Calculated properties

BaPo (space group Fm-3m); r²SCAN; K0: 28 GPa
La3 O1 Zn1 (space group Cmcm), spin-orbit: if heavy; linear response in r2SCAN; electron-phonon coupling strength: 0.72